When cubic scandium trialuminide (110)/cubic rubidium oxide (110), lattice match 3 is calculated with r²SCAN+rVV10, the shortest distance across the interface is 1.83 Å and the interfacial dipole is 2.71 eV.

We ran r²SCAN on Fe₃Ru on a-Al₂O₃ (remark: a learned potential made the glass) and found that its vacuum WF of the gate electrode with the dielectric removed is 4.29 eV and its unrelaxed work of adhesion is 1.84 J m-2.

When hexagonal magnesium(0001)/monoclinic tantalum diarsenide (10-1), lattice match 3 is calculated with r²SCAN+rVV10, the ideal work of separation is 1.36 J m-2, the shortest distance across the interface is 2.52 Å and the ΔΦ (Mg relative to TaAs₂) is -1.21 eV.

When rhombohedral iridium trifluoride (01-12) on orthorhombic strontium carbonate (101), lattice match 2 is calculated with r²SCAN+rVV10 with HSE06 band edges, the valence band lineup (IrF₃ measured from SrCO₃) is 1.65 eV and the conduction band lineup (IrF₃ measured from SrCO₃) is -1.52 eV.